{"compound": "initially clean amorphous HfO2 after adsorption of 15.1 HCl/nm²", "system": "reaction HCl(g) → HCl(surface, split or whole), lateral cell area of 1.20 nm²", "method": "r²SCAN+rVV10", "remark": "not checked against measurements; a rebuilt layer, which a real surface needn't reach; one patch of a glass that a learned potential made", "mean reaction energy between zero coverage and this coverage [eV]": -1.02, "coverage-averaged reaction energy, 10.0 nm⁻² → this coverage [eV]": -0.69}
{"compound": "initially bare Cu(110), after adsorbing 8.4 O per nm²", "system": "reaction 1/2 O2(g) → O(surface), 0.72 nm² cell", "method": "r²SCAN+rVV10", "remark": "this method missed its lab check; a rebuilt layer, which a real surface needn't reach", "mean reaction energy between zero coverage and this coverage [eV]": -2.08, "coverage-averaged reaction energy, 5.6 nm⁻² → this coverage [eV]": -1.86}